Computed values

According to r²SCAN+rVV10, W_3 cluster on 1L-MoSe2 (lowest flat-lying form) (remark: the flat form isn't level) has a shortest W-W bond length in the cluster of 2.20 Å, a nearest-neighbor distance to a surface Se atom of 2.47 Å, a total Bader charge of the cluster of 1.03 e, a total Hirshfeld spin moment of the cluster of 0.1 μ_B and an adhesion energy from a single-point free-cluster reference at the supported geometry (positive if bound) of 3.32 eV.

According to r²SCAN+rVV10, a 3-atom W cluster on TiN(111), with a full layer of O in the places of the next N, and H on one O in three (lowest heaped or upright form) (remark: an idealized termination) has a shortest W-W bond length in the cluster of 2.27 Å, a nearest-neighbor distance to a surface O atom of 2.01 Å, a total Bader charge of the cluster of 0.85 e, a total Hirshfeld spin moment of the cluster of 0.9 μ_B and an adhesion energy from a single-point free-cluster reference at the supported geometry (positive if bound) of 3.74 eV.

At the r²SCAN+rVV10 level, tungsten cluster (2 atoms) on α-phase Al2O3(0001) (fluorinated, 15.3 μ-F per nm²) (lowest heaped or upright form) shows a shortest W-W bond length in the cluster of 2.11 Å, a nearest-neighbor distance to a surface F atom of 2.88 Å, a total Bader charge of the cluster of 0.07 e, a total Hirshfeld spin moment of the cluster of 0.1 μ_B and an adhesion energy from a single-point free-cluster reference at the supported geometry (positive if bound) of 0.30 eV.

According to r²SCAN+rVV10, a 3-atom W cluster on α-cristobalite SiO2(101) with 4.9 Cl per nm² (lowest heaped or upright form) has a shortest W-W bond length in the cluster of 2.22 Å, a nearest-neighbor distance to a surface Cl atom of 2.64 Å, a total Bader charge of the cluster of 0.14 e, a total Hirshfeld spin moment of the cluster of 0.1 μ_B and an adhesion energy from a single-point free-cluster reference at the supported geometry (positive if bound) of 0.94 eV.

At the r²SCAN+rVV10 level, a 4-atom W cluster on β-Si3N4(10-10) with 4.5 NH2 and 4.5 NH per nm² (lowest flat-lying form) (remark: the flat form isn't level) shows a shortest W-W bond length in the cluster of 2.29 Å, a nearest-neighbor distance to a surface N atom of 2.26 Å, a total Bader charge of the cluster of 0.14 e, a total Hirshfeld spin moment of the cluster of 0.1 μ_B and an adhesion energy from a single-point free-cluster reference at the supported geometry (positive if bound) of 4.23 eV.

According to r²SCAN+rVV10, W_2 cluster on 1L-MoTe2 (lowest flat-lying form) has a shortest W-W bond length in the cluster of 2.14 Å, a nearest-neighbor distance to a surface Te atom of 2.78 Å, a total Bader charge of the cluster of 0.32 e, a total Hirshfeld spin moment of the cluster of 0.2 μ_B and an adhesion energy from a single-point free-cluster reference at the supported geometry (positive if bound) of 2.01 eV.

According to r²SCAN+rVV10, a 6-atom W cluster on bare WC(0001), ending in W (lowest heaped or upright form) has a shortest W-W bond length in the cluster of 2.49 Å, a nearest-neighbor distance to a surface W atom of 2.49 Å, a total Bader charge of the cluster of -0.60 e, a total Hirshfeld spin moment of the cluster of 1.1 μ_B and an adhesion energy from a single-point free-cluster reference at the supported geometry (positive if bound) of 20.78 eV.

According to r²SCAN+rVV10, cluster of 6 W atoms on Pt(111) (lowest heaped or upright form) (remark: the program warned about an electronic state) has a shortest W-W bond length in the cluster of 2.46 Å, a nearest-neighbor distance to a surface Pt atom of 2.49 Å, a total Bader charge of the cluster of 2.85 e, a total Hirshfeld spin moment of the cluster of 0.0 μ_B and an adhesion energy from a single-point free-cluster reference at the supported geometry (positive if bound) of 18.99 eV.

At the PBEsol level, W_4 cluster on the bare (0001) surface of θ-TaN with Ta as the outermost layer (lowest flat-lying form) shows a shortest W-W bond length in the cluster of 2.50 Å, a nearest-neighbor distance to a surface Ta atom of 2.60 Å, a total Bader charge of the cluster of -1.29 e, a total Hirshfeld spin moment of the cluster of 0.0 μ_B and an adhesion energy from a single-point free-cluster reference at the supported geometry (positive if bound) of 16.89 eV.

At the r²SCAN+rVV10 level, a W cluster of 3 atoms on the Si(111) surface, each top Si site bearing a single CH3 (lowest flat-lying form) (remark: may include a change of the surface itself; the flat form isn't level) shows a shortest W-W bond length in the cluster of 2.24 Å, a nearest-neighbor distance to a surface H atom of 2.26 Å, a total Bader charge of the cluster of 0.07 e, a total Hirshfeld spin moment of the cluster of 0.0 μ_B and an adhesion energy from a single-point free-cluster reference at the supported geometry (positive if bound) of 0.72 eV.